{"compound": "Ti2Ge", "space_group": "P-62m", "system": "(10-10) slab, 17.9 Å thick film", "method": "DFT-r2SCAN", "D(E) averaged from about 0.2 eV below to about 0.2 eV above EF [states/eV per atom]": 0.792}
{"compound": "LaCu2P2", "space_group": "I4/mmm", "method": "DFT (LDA)", "D(E) averaged from about 0.2 eV below to about 0.2 eV above EF [states/eV per atom]": 0.327}
{"compound": "NbPd2", "system": "(110) slab, approximately 9 Å thick", "method": "vdW-DF3-opt1", "D(E) averaged from about 0.2 eV below to about 0.2 eV above EF [states/eV per atom]": 0.809}
{"compound": "Mg3La3PdAu2", "space_group": "P-62m", "system": "(10-10) slab, 13.4 Å thick film", "method": "DFT-PBEsol", "D(E) averaged from about 0.2 eV below to about 0.2 eV above EF [states/eV per atom]": 0.947}
{"compound": "Ca3MgIn4", "space_group": "P4/mmm", "system": "(110) surface, 7.9 Å film", "method": "HSEsol", "remark": "doubtful: the cell's symmetry or starting geometry may have kept it from a lower structure", "D(E) averaged from about 0.2 eV below to about 0.2 eV above EF [states/eV per atom]": 0.496}
{"compound": "orthorhombic MnCoGe", "system": "(0 1 0) slab, 3.7 Å thick film", "method": "DFT-HSE06", "D(E) averaged from about 0.2 eV below to about 0.2 eV above EF [states/eV per atom]": 0.245, "spin polarization around the Fermi energy [%]": 44.72, "maximum local spin moment [μB]": 4.130}
{"compound": "BaAu2", "space_group": "I4_1/amd", "method": "DFT-PBEsol", "D(E) averaged from about 0.2 eV below to about 0.2 eV above EF [states/eV per atom]": 0.410}
{"compound": "VNiGe", "space_group": "P21/m", "method": "DFT (LDA)", "D(E) averaged from about 0.2 eV below to about 0.2 eV above EF [states/eV per atom]": 0.601}
{"compound": "Hf3TaFe4", "space_group": "P4/mmm", "system": "(1 1 0) slab, 4.3 Å thick film", "method": "DFT-r2SCAN", "D(E) averaged from about 0.2 eV below to about 0.2 eV above EF [states/eV per atom]": 1.004, "spin polarization around the Fermi energy [%]": -41.74, "maximum local spin moment [μB]": 2.314}
{"compound": "Zr2Sn", "space_group": "I4/mcm", "system": "(101) surface, 8.7 Å film", "method": "DFT-PBEsol", "D(E) averaged from about 0.2 eV below to about 0.2 eV above EF [states/eV per atom]": 0.912}
{"compound": "Ti3FeN", "space_group": "Cmcm", "method": "r2SCAN+rVV10", "D(E) averaged from about 0.2 eV below to about 0.2 eV above EF [states/eV per atom]": 0.606}
{"compound": "TiNb", "space_group": "Pm-3m", "system": "(1 1 0) slab, 18.2 Å thick film", "method": "DFT (LDA)", "D(E) averaged from about 0.2 eV below to about 0.2 eV above EF [states/eV per atom]": 1.768}
{"compound": "YNiAu", "space_group": "P2_1/c", "system": "(0 0 1) slab, 3.4 Å thick film", "method": "DFT (LDA)", "D(E) averaged from about 0.2 eV below to about 0.2 eV above EF [states/eV per atom]": 0.666}
{"compound": "Ce2Si7", "space_group": "Cmmm", "system": "(1 1 0) slab, 22.8 Å thick film", "method": "DFT-r2SCAN", "remark": "doubtful: the average over energy may be far from the value at the Fermi level itself, and can even change the other way", "D(E) averaged from about 0.2 eV below to about 0.2 eV above EF [states/eV per atom]": 0.783}
{"compound": "PtAuCuIn", "space_group": "I-4m2", "method": "DFT-PBEsol", "D(E) averaged from about 0.2 eV below to about 0.2 eV above EF [states/eV per atom]": 0.280, "⟨vF⟩ [10⁵ m/s]": 9.903, "Hill shear modulus [GPa]": 38.77, "isotropic Young's modulus in the Voigt–Reuss–Hill (VRH) scheme [GPa]": 108.2, "elastic tensor component C11 [GPa]": 201.0, "elastic tensor component C12 [GPa]": 168.0}
{"compound": "Sr4Ca3", "space_group": "I4/mmm", "system": "(1 0 1) slab, 9.1 Å thick film", "method": "DFT-PBEsol", "D(E) averaged from about 0.2 eV below to about 0.2 eV above EF [states/eV per atom]": 1.490}
{"compound": "Ti2FePt", "space_group": "P4/mmm", "system": "(110) surface, 4.0 Å film", "method": "DFT-PBEsol", "D(E) averaged from about 0.2 eV below to about 0.2 eV above EF [states/eV per atom]": 0.875}
{"compound": "Ag3SF2", "space_group": "Immm", "system": "(0 1 0) slab, 9.8 Å thick film", "method": "DFT-r2SCAN", "D(E) averaged from about 0.2 eV below to about 0.2 eV above EF [states/eV per atom]": 0.270}
{"compound": "Ba2AuCu", "space_group": "Amm2", "system": "(0 1 0) slab, 11.3 Å thick film", "method": "AM05", "remark": "doubtful", "D(E) averaged from about 0.2 eV below to about 0.2 eV above EF [states/eV per atom]": 0.750}
{"compound": "Ta3Nb2W5", "space_group": "P2/m", "method": "r2SCAN+SOC", "remark": "doubtful", "D(E) averaged from about 0.2 eV below to about 0.2 eV above EF [states/eV per atom]": 0.659}
{"compound": "L12 Ni3Sn", "space_group": "Pm-3m", "system": "(111) surface, 8.5 Å film", "method": "DFT-PBEsol", "D(E) averaged from about 0.2 eV below to about 0.2 eV above EF [states/eV per atom]": 1.281}
{"compound": "V5GaAl2", "space_group": "I4/mmm", "system": "(1 0 0) slab, 3.7 Å thick film", "method": "DFT-PBEsol", "D(E) averaged from about 0.2 eV below to about 0.2 eV above EF [states/eV per atom]": 1.265}
{"compound": "LiRuO3", "space_group": "R-3c", "method": "DFT-PBEsol", "D(E) averaged from about 0.2 eV below to about 0.2 eV above EF [states/eV per atom]": 0.566, "Hill shear modulus [GPa]": 87.69, "isotropic Young's modulus in the Voigt–Reuss–Hill (VRH) scheme [GPa]": 226.4, "elastic tensor component C11 [GPa]": 333.8, "elastic tensor component C12 [GPa]": 120.5, "elastic tensor component C13 [GPa]": 125.7}
{"compound": "V3Cu2", "space_group": "I4/mmm", "system": "(0 0 1) slab, 13.7 Å thick film", "method": "DFT-PBEsol", "D(E) averaged from about 0.2 eV below to about 0.2 eV above EF [states/eV per atom]": 0.924}
{"compound": "CoNiGe", "space_group": "P-62m", "system": "(10-10) slab, 11.4 Å thick film", "method": "DFT-r2SCAN", "D(E) averaged from about 0.2 eV below to about 0.2 eV above EF [states/eV per atom]": 0.574, "spin polarization around the Fermi energy [%]": -38.59, "maximum local spin moment [μB]": 1.694}
{"compound": "SrMg2InSn", "space_group": "I4mm", "method": "BEEF-vdW", "D(E) averaged from about 0.2 eV below to about 0.2 eV above EF [states/eV per atom]": 0.262}
{"compound": "MnFe2Ga", "space_group": "Fm-3m", "method": "DFT-PBEsol", "remark": "not the ground state", "D(E) averaged from about 0.2 eV below to about 0.2 eV above EF [states/eV per atom]": 0.419, "⟨vF⟩ [10⁵ m/s]": 1.660, "spin polarization around the Fermi energy [%]": 75.43, "maximum local spin moment [μB]": 2.321}
{"compound": "Fe2Ni5", "space_group": "C2/c", "system": "(1 1 0) slab, 8.0 Å thick film", "method": "DFT-r2SCAN", "D(E) averaged from about 0.2 eV below to about 0.2 eV above EF [states/eV per atom]": 0.731, "spin polarization around the Fermi energy [%]": -60.21, "maximum local spin moment [μB]": 3.195}
{"compound": "GdCu2In", "space_group": "Fm-3m", "method": "PBEsol+SOC", "D(E) averaged from about 0.2 eV below to about 0.2 eV above EF [states/eV per atom]": 0.374, "maximum local spin moment [μB]": 6.771, "maximum absolute local orbital moment [μB]": 0.033}
{"compound": "Y2CuSe", "space_group": "Cmcm", "system": "(1 0 0) slab, 7.7 Å thick film", "method": "r2SCAN+D3(BJ)", "D(E) averaged from about 0.2 eV below to about 0.2 eV above EF [states/eV per atom]": 0.844}
{"compound": "Pd3S", "space_group": "Cmcm", "method": "DFT-r2SCAN", "D(E) averaged from about 0.2 eV below to about 0.2 eV above EF [states/eV per atom]": 0.345}
{"compound": "Y3Ni2CuAl3", "space_group": "P-62m", "method": "DFT-PBEsol", "D(E) averaged from about 0.2 eV below to about 0.2 eV above EF [states/eV per atom]": 0.676, "Hill shear modulus [GPa]": 40.41, "isotropic Young's modulus in the Voigt–Reuss–Hill (VRH) scheme [GPa]": 106.4, "elastic tensor component C11 [GPa]": 138.9, "elastic tensor component C12 [GPa]": 56.50, "elastic tensor component C13 [GPa]": 89.41}